{"formula": "(-111) surface of monoclinic HfO2, hydroxylated with 2.3 terminal and 2.3 bridging OH groups per nm², after exchange of OH for Br at 0.8 per nm²", "case": "recoil ejection of Hf from the surface, kick along the outward normal to the Hf atom, which has 6 Hf-O and 1 Hf-Br bonds to the surface and lies 2.12 Å below the highest atom, 1.31 nm² cell at 0 K", "xc": "r2SCAN molecular dynamics", "remark": "not checked against measurements", "estimated final outward KE of escaped HfBrO(OH) following a recoil of 22.12 eV [eV]": 1.02, "estimated final outward KE of escaped HfBrO(OH) following a recoil of 24.59 eV [eV]": 4.02, "estimated final outward KE of escaped HfBrO(OH) following a recoil of 35.02 eV [eV]": 11.27}